First-principles data

With SOGGA, we obtain for a Lu substitutional on Gd (Lu(Gd)) in M-type GdTaO4 in C2/c (1 out of 4) (remark: doubtful: it includes the strain energy of another functional's geometry) a substitution energy of 0.2 eV.
Calculations on Pt4Cu3Al in C2/m with r2SCAN meta-GGA yield a volume of 14 Å³ per atom.
With Hartree-Fock, we obtain for a Mg substitutional on Ta (Mg(Ta)) in Ta2VO6 in P4_2/mnm (1 out of 8) (remark: not the ground state) a theoretical gap between filled and empty levels of 9.297 eV.
With PET-OMat-S (machine-learned potential), we obtain for neutral interstitial Te (Te(i)) in La2YIn3Te6 in C2/m (36-atom cell, μi = μi(pure element)) a formation energy of 1.0 eV.